DFT results

orthorhombic BFO, (010)-oriented surface, terminated by a half-occupied layer of BiO, with O beneath, from the bulk band edges
functional: HSE
electron affinity: 2.79 eV

Ca₃AlP₃ [Pnma], O substituting for P, growth environment most conducive to this defect, lattice site 4c (0.1, 0.25, 0.88)
functional: r2SCAN with HSE06 band edges
ΔH_f (E_F = E_VBM + E_g/2): 0.52 eV

Ga₂GeO₅ [Cmcm], Ga on the Ge site
functional: r2SCAN with HSE06 band edges
FWHM at 300 K of the luminescence from electron capture by a centre of charge 0: 0.72 eV

SrLaGa₃O₇ [Cmm2], O vacancy, 4d position, fractional coordinates 0.15, 0, 0.81
functional: r2SCAN with HSE06 band edges
remark: further charges may be stable
number of unpaired spins in charge state +2: 0.00
number of unpaired spins in charge state +1: 1
number of unpaired spins in charge state 0: 0.00

KSc₂F₇ [Cmmm], Zr substituting for Sc, in the growth limit that most favours this defect
functional: r2SCAN with HSE06 band edges
defect formation energy ΔH_D,q (q = +1, E_F = E_V): -6.46 eV
defect formation energy ΔH_D,q (q = 0, E_F = E_V): 0.72 eV

MnTe2 [Pnnm], (010) surface, ending in Te over Mn
functional: r²SCAN
outward relaxation of surface Te atoms relative to the slab center: 0.05 Å

4H-silicon carbide, Cl substituting for C adjacent to the C vacancy
functional: HSE
remark: Cl_C–v_C(0) has rearranged away from the named sites; Cl_C–v_C(-1) has rearranged away from the named sites
transition level ε(0/-1) measured from the VBM: 2.90 eV
transition level ε(0/-1) measured down from the CBM: 0.24 eV

Na₂S₂O₇ (disodium disulfate) [P1̄], (100)-oriented surface, terminated by a half-occupied layer of O, with a half-occupied layer of O and O beneath
functional: r²SCAN
position of filled surface states above the valence band edge: 0.35 eV
mean of the two principal surface stresses (tension positive): 0.7 N/m